- CH2N(CH2)NH2 adsorbed on Ir(111): rev-vdW-DF2 shortest bond from adsorbate C to surface Ir 2.15 Å, shortest bond from adsorbate N to surface Ir 2.15 Å, C-N bond length within the adsorbate 1.44 Å, N-N bond length within the adsorbate 1.44 Å